vdW-DF2 gives C15H15N3O2 (space group P-1) (at 1 GPa) (remark: doubtful) a mean electron effective mass of 3.76 m_e.
PBEsol gives Al6As5Sb (space group P3m1) a mean electron effective mass of 0.32 m_e.
rVV10 predicts that C6H14Te5 (space group C2) (pressure: 3 GPa) (remark: doubtful) has a mean electron effective mass of 0.64 m_e.
Experimentally, CdSe (phase not stated) has an electron mass of 0.13 m_e (4 K). PBEsol gives CdSe (cadmium(II) selenide) (space group R3m) a mean electron effective mass of 0.05 m_e.
In experiments on SiO2 (amorphous), the electron mass is 0.5 m_e (film, tunnelling effective mass, thermally grown thin oxide, Fowler-Nordheim tunnelling). LDA predicts that SiO2 (silicon(IV) oxide) (space group P6322) has a mean electron effective mass of 0.58 m_e.
PBEsol predicts that Zn3GeS4 (space group Pmm2) has a mean electron effective mass of 0.53 m_e.
PBEsol predicts that B6NP5 (space group Pmm2) has a mean electron effective mass of 0.40 m_e.
GLLB-SC gives ordered SrCaSi0.5Ge0.5 (space group Imma) (under biaxial strain of +3% in the (001) plane) a mean electron effective mass of 0.36 m_e.